Simulation summary

cubic SrVO3 (Pm-3m), (211) face | r²SCAN | work function Φ: 3.89 eV
AcCu3 (P63/mmc), (21-30) face | r²SCAN | γ_surf: 1.00 J/m2
wurtzite MgTe (P63mc) | r2SCAN+rVV10 | computed VBM–CBM gap: 3.15 eV [lab value: band gap 3.49 eV (β, wurtzite, direct)]
MgNb2O6 (Pbcn), (010) face | r2SCAN+rVV10 | γ_surf: 1.25 J/m2
Ta2S (P4/nmm) | r2SCAN+rVV10 | D_calc: 12.90 g cm⁻³ | decomposition energy ΔEd (compound minus competing phases): 50 meV/atom | E_coh: 7.28 eV atom⁻¹ | density of states at the Fermi energy: 0.61 per eV per atom
BaGaAlSe4 (P4/nbm) | r2SCAN+rVV10 | mean atomic volume: 28.6 Å³/atom
SrAl2S4 (Cccm) | an optimally tuned hybrid (PBE-based, with a spin-orbit correction) | computed band gap indirectness (E_dir − Eg) from the optimally tuned hybrid: 0.02 eV
FeB-type TiSi, (211) face | GGA-PBEsol | γ_surf: 2.02 J/m2
InZr4N3 (P63/mmc), (10-10) face | r²SCAN | work function Φ: 3.11 eV
La3GaO6 (Cmc21), V_La (q = 0) | r²SCAN | change in total supercell magnetisation on introducing a vacancy: 1 Bohr magnetons
Y3AlO6 (Cmc21), (110) face | the study of adsorption in HSE06+D4 (starting from r2SCAN's structures) | energy of adsorption of fluorine from D4-corrected HSE06: 0.606 eV
Sc6IrAg5 (Cmmm), (010) face | r²SCAN | work function Φ: 3.71 eV
MnGa3(NO2)4(NO3)16 (P1) | HSE | computed VBM–CBM gap: 3.19 eV
Sr24Hf3ZrO32 (Pm-3m) | HSE | computed VBM–CBM gap: 5.17 eV
LaNi4Pt (F-43m), (111) face | r²SCAN | γ_surf: 1.15 J/m2
Er3Zr2Sn4 (P21/c), spin-restricted | r²SCAN | mean atomic volume: 25.3 Å³/atom